Calculated properties

Compound  Space group  Method  Remark  E_f [eV per atom]
TiTaAu  P4/nmm, No. 129  SevenNet-0 (machine-learned potential)  -  -0.32
Pt2Ag3Au3  Fmmm, No. 69  LAK  doubtful: it includes the strain energy of another functional's geometry  0.00
Ag2HfZn3  P4/mmm, No. 123  MS2  doubtful: it includes the strain energy of another functional's geometry  -0.11
Nb2AuB2  Cmmm, No. 65  PET-OMAD-S (machine-learned potential)  -  -0.61
Ga8P7As  P3m1, No. 156  PET-OMat-S (machine-learned potential)  -  -0.40
WHfS2Se2  R3m, No. 160  SCAN+rVV10  -  -0.99
ScGeTe3  P-31m, No. 162  r2SCAN+rVV10  -  -0.77
Y2Zr2PbSb  Imma, No. 74  PET-MAD-S 1.6 (machine-learned potential)  -  -0.77
BeZn3Te3S  Cm, No. 8  DFT (PBEsol)  -  -0.48
Mg2Ir2P  P4/mbm, No. 127  DFT (PBEsol)  -  -0.42
Pd5GeP  P4/mmm, No. 123  optB88-vdW  -  -0.40
Hf2ZrS2Se4  C2/m, No. 12  HSE06+D3(BJ)  -  -1.65
CrB4  Immm  hybrid DFT (HSE06)  -  -0.12
V2W2CN  I-4m2, No. 119  hybrid DFT (HSE06)  doubtful: it includes the strain energy of another functional's geometry  -0.40
TiZrNi  I4mm, No. 107  hybrid DFT (HSE06)  doubtful: it includes the strain energy of another functional's geometry  -0.21
Nb2WMo3  Cmm2, No. 35  hybrid DFT (HSE06)  doubtful: it includes the strain energy of another functional's geometry  -0.03